Computed values

crystal, symmetry, functional, peak figure of merit with holes at 900 K for the lattice scaled from 300 K
trigonal Cu2BaGeS4, "P3_121, #152", "derived from AMSET without the carriers' screening of phonons (r2SCAN's bands fitted to HSE06's, with spin-orbit coupling), and from the phonons' Boltzmann equation (r2SCAN)", 0.52
Ca2CdSb2, Pnma, "derived from AMSET without the carriers' screening of phonons (r2SCAN's bands fitted to HSE06's, with spin-orbit coupling), and from the phonons' Boltzmann equation (r2SCAN+rVV10)", 0.846
tetragonal SnAl2Te, "I-42d, #122", "derived from AMSET without the carriers' screening of phonons (r2SCAN's bands fitted to HSE06's, with spin-orbit coupling), and from the phonons' Boltzmann equation (r2SCAN)", 0.519
orthorhombic NbI2Cl2, "Immm, #71", "derived from AMSET without the carriers' screening of phonons (r2SCAN's bands fitted to HSE06's, with spin-orbit coupling), and from the phonons' Boltzmann equation (r2SCAN+rVV10)", 0.376